DFT results

carbon at the (001) twist boundary (Σ5) of fcc copper, interstitially segregated, 3.13 solute atoms per square nanometre | r²SCAN (remark: the solute changed the boundary's structure) | shortest C–Cu interatomic distance: 2.10 Å | Q_Bader of solute C: -1.07 e | additional expansion perpendicular to the boundary plane vs. the clean boundary: 0.09 Å